DFT results

With harmonic transition-state theory on RPBE//rev-vdW-DF2, we obtain for CH₃CH(CH)OH* dissociation to CH₃CH(C)OH* + H* at the (0001) surface of cobalt a log10 of the forward rate constant in s⁻¹ at 200 °C of 12.4, a log10 of the forward rate constant in s⁻¹ at 300 °C of 12.6, a log10 of the forward rate constant in s⁻¹ at 400 °C of 12.8 and a log10(k_rev/s⁻¹) at 300 °C, per site at unit coverages of 7.4.
Calculations on the reaction Sc(MeCp)3(g) + 3 AlH3(N(CH3)3)(g) → Al3Sc(s) + 3 cyclo[C(CH2)CHCHCHCH](g) + 3 N(CH3)3(g) + 6 H2(g) with rev-vdW-DF2 (remark: this method missed its lab check, putting depositions too far uphill) yield an electronic contribution to the reaction energy of 5.46 eV, a ΔG_rxn (200 °C, each gas at 1 bar) of -0.13 eV, a ΔG_rxn (300 °C, each gas at 1 bar) of -1.15 eV and a ΔG_rxn (400 °C, each gas at 1 bar) of -2.18 eV.
Calculations on an arsenic atom occupying an oxygen lattice site in zircon (ZrSiO₄) (optimal growth conditions for doping, As at 0 eV and O at -4.3 eV on a chemical-potential scale where the pure elements are 0) with r2SCAN with HSE06 band edges (remark: an unsure finite-size correction; not checked against measurements) yield a formation energy in the +5 charge state with the Fermi level at the valence band maximum of -8.13 eV, a formation energy in the +4 charge state with the Fermi level at the valence band maximum of -5.43 eV and a formation energy in the +3 charge state with the Fermi level at the valence band maximum of -3.33 eV.
Calculations on the Sn + Ba system (two neutral atoms in free space) (most stable electronic state found, E = 0 for the dissociated atoms) with scalar-relativistic r2SCAN (remark: not checked against measurements) yield an interatomic potential at 1.4 Å of 67.83 eV, an interatomic potential at 1.5 Å of 47.42 eV, an interatomic potential at 1.6 Å of 32.95 eV, an interatomic potential at 1.8 Å of 15.38 eV, an interatomic potential at 2 Å of 6.594 eV and an interatomic potential at 2.2 Å of 2.290 eV.
Calculations on an O atom (in a molecule with no bond to the surface; bonded to H and C; accepting an H bond from O, donating an H bond to O) of intact adsorbed iPrOH on non-crystalline SiO₂ carrying 4.1 OH per nm² of surface (coverage 0.69 × 10¹⁴ cm⁻²) with r2SCAN on r2SCAN+rVV10 geometries (remark: one small patch, and a learned potential made the glass; the surface is metastable, as it has a lower form) yield a net Bader charge of the oxygen atom in the ground state of -1.24 e, a Bader charge of O with the core hole (hole charge included) of -0.75 e and a gain in QTAIM electron population of the adsorbate due to the core hole (exaggerates the charge transfer) of 0.12.
Calculations on a nitrogen self-interstitial in β-Si₃N₄ (charge state 0, total spin 1/2, point group approx. Cs) with DD-PBE0 on HSE06 geometries yield a net unpaired spin on all nitrogen atoms combined of 0.94 electrons and a net unpaired spin on all silicon atoms combined of 0.06 electrons.
Calculations on the reaction Y* + 3 F* + pyridine(g) → Y vacancy + YF3(py)(g) (py = pyridine) at a top Y atom (originally bonded to 8 F) on YF3(010) (1.66 nm² cell) with ωB97M-V//r2SCAN+rVV10 (remark: not checked against measurements) yield a ΔE_rxn per atom removed (overall reaction) of 5.20 eV.
Calculations on the Cl + Ge system (two neutral atoms in free space) (most stable electronic state found, E = 0 for the dissociated atoms) with scalar-relativistic LDA (remark: not checked against measurements) yield an interatomic potential at 1.1 Å of 54.75 eV, an interatomic potential at 1.2 Å of 34.19 eV, an interatomic potential at 1.3 Å of 20.22 eV, an interatomic potential at 1.4 Å of 10.87 eV, an interatomic potential at 1.5 Å of 4.721 eV and an interatomic potential at 1.6 Å of 0.743 eV.